compound	functional	result
oxygen on Mo_ML/W(110) exposed to 1000 L O$_2$ at 250 K	kinetic Monte Carlo on the mean of r2SCAN and BEEF-vdW	oxygen surface coverage 1 ML
oxygen on +3%-strained Rh_ML/Ru(0001)	PET-MAD (a learned potential)	adsorption energy E$_{ads}$ of O at 1/4 monolayer -2.96 eV; differential E$_{ad}$ of O (θ from 1/4 to 1/2 ML) -2.47 eV; differential E$_{ad}$ of O (θ from 1/2 to 1 ML) -1.73 eV; vertical vibrational frequency of oxygen at a coverage of 1/4 monolayer 451 cm⁻¹
oxygen on +2%-strained Pt_ML/Au(111)	r2SCAN (our DFT code)	adsorption energy E$_{ads}$ of O at 1/4 monolayer -2.04 eV; differential E$_{ad}$ of O (θ from 1/4 to 1/2 ML) -1.36 eV; differential E$_{ad}$ of O (θ from 1/2 to 1 ML) 0.155 eV; vertical vibrational frequency of oxygen at a coverage of 1/4 monolayer 382 cm⁻¹
(10$\bar{1}$1) GB in ruthenium decorated with O in void 1, in a supercell 2 times the size of the base cell	PET-MAD (a learned potential, grain ang: 16, relaxed ang: 12)	E$_{seg}$ per defect -0.903 eV; GB energy -0.148 J/m^2; GB excess volume 0.305 Å
Se-on-Si substitution with 6 Ti and 1 Si neighbours in the film of the a-Ti$_{0.50}$Si$_{0.50}$-on-Si contact (site 4, sample 6)	r2SCAN (VASP, relaxed)	segregation energy relative to the bulk -2.82 eV; electron Schottky barrier shift Δφ$_{Bn}$ -0.0746 eV; ΔV (doped − undoped) 4.76 Å3
wide sample 9 of an amorphous Ti$_{0.50}$(Si,Ge)0.50 contact on Si$_{0.5}$Ge$_{0.5}$ with B-for-Ge substitution at site 5 (plane 1, 4 Ti and 2 Ge in the first coordination shell)	HSE06 + spin-orbit coupling	segregation energy relative to the bulk 0.228 eV; electron Schottky barrier shift Δφ$_{Bn}$ 0.0834 eV
Mo Σ11(113) grain boundary with B at interstitial site 1	r2SCAN (VASP, on a learned potential's structure, mesh ang: 32)	E$_{seg}$ per defect -3.52 eV; GB energy 0.308 J/m^2
Si jump around site 21 (Si-O-Si bond angles of 140° and 120°) along O-Si⁴⁺-O in Si(111)/SiO$_2$ interface model A	PET-MAD (a learned potential)	formation energy E$_f$ relative to the atom in bulk crystalline Si 4.98 eV; hop reaction energy (E$_{FS}$ − E$_{IS}$) -1.91 eV
Si diffusion hop via O-Ge-O, with Ge on the Si⁴⁺ site, in SiO$_2$/Si(111) interface model A (around site 16, ∠Si-O-Si = 139° and 152°)	r2SCAN (VASP, relaxed, arrangements: 3)	formation energy E$_f$ relative to the atom in bulk crystalline Si 2.92 eV; hop reaction energy (E$_{FS}$ − E$_{IS}$) -0.0689 eV
Σ5(310) Mo grain boundary with C at interstitial sites 1 and 2 and O at the tight substitutional site	PET-MAD (a learned potential)	E$_{seg}$ per defect -1.32 eV; GB excess volume 1.47 Å
Mo Σ5(310) GB with C_i (site 1) + S_i (site 2) + C_Mo (tight site)	PET-MAD (a learned potential)	E$_{seg}$ per defect -1.38 eV; GB excess volume 1.63 Å
Σ3(111) GB in Mo with interstitial C at site 1 in a 2× supercell	PET-MAD (a learned potential)	E$_{seg}$ per defect -1.62 eV; GB excess volume 0.297 Å